Simulation summary

Calculations on Rb2BaGeTe4 (P212121) with r2SCAN+rVV10 yield a shear modulus of elasticity of 9 GPa and a modulus of elasticity of 24 GPa.